compound & case & theory & remark & aa component of the electronic dielectric tensor & relative permittivity at optical frequencies for E ∥ b & high-frequency dielectric constant along c \\
\hline
rutile TiO₂ with 1 Ti replaced by Sn in a supercell of 8 formula units & (001) film at -2% biaxial strain, space group C2/m, the ideal rutile cell's axes a ≤ b & DFT-PBEsol & the same calculation in PBEsol on the r2SCAN+rVV10 structure missed its lab check; functionals give different space groups & 6.94 & 6.94 & 8.02 \\